DFT results

formula, symmetry, system, functional, remark, copper-63 isotropic hyperfine parameter [MHz], ⁶³Cu anisotropic hyperfine constant b (A∥ = a + 2b) [MHz]
monoclinic hafnium oxide, P2_1/c, "scandium-copper pair (Sc_Hf–Cu_i), charge -1, spin 1/2, about C1 symmetry, nucleus: Cu with 3 O at 1.94 to 2.27 Å, 1 Sc at 2.58 Å and 3 Hf at 2.58 to 2.75 Å, part of the defect and with the most spin", PBEsol on HSE06 geometries, transition-metal guests' couplings missed their lab check; this charge is never the stable one, 1868, 40.0